First-principles data

tetragonal (P42/nmc) ZrO2 with Sc on 12.5% of the cation sites and compensating vacancies on 3.12% of the O sites, clamped to the polar phase's (111) plane at -2% biaxial strain, in its own lowest orientation, one quasi-random Zr28Sc4O62 cell | r²SCAN+rVV10 | average dynamical charge of Sc, Born (transverse): 3.95 e | average dynamical charge of Zr, Born (transverse): 5.38 e | average dynamical charge of O, Born (transverse): -2.68 e
Pca2₁ Hf$_{0.75}$Zr$_{0.25}$O$_2$ with 12.5% Sc on cation sites, compensated by vacancies on 3.12% of O sites, stress-free, Hf$_{21}$Zr$_7$Sc$_4$O$_{62}$ SQS supercell, one configuration | r²SCAN+rVV10 | average dynamical charge of Sc, Born (transverse): 3.93 e | average dynamical charge of Hf, Born (transverse): 5.16 e | average dynamical charge of Zr, Born (transverse): 5.29 e | average dynamical charge of O, Born (transverse): -2.60 e
tetragonal (P42/nmc) Hf0.5Zr0.5O2 with Sc on 3.12% of the cation sites and F on 1.56% of the anion sites, stress-free, one quasi-random Zr16Hf15ScO63F cell | r²SCAN+rVV10 | average dynamical charge of Sc, Born (transverse): 3.99 e | average dynamical charge of Hf, Born (transverse): 5.31 e | average dynamical charge of Zr, Born (transverse): 5.39 e | average dynamical charge of O, Born (transverse): -2.67 e | average dynamical charge of F, Born (transverse): -1.62 e